DFT results

* Cd4Te3S (space group Pmm2): r2SCAN+rVV10 and r2SCAN binding energy of the hole polaron 20 meV, hole polaron effective mass 0.52 m₀
* In2STe2 (space group Imm2): r2SCAN+rVV10 and r2SCAN binding energy of the hole polaron 20 meV, hole polaron effective mass 0.65 m₀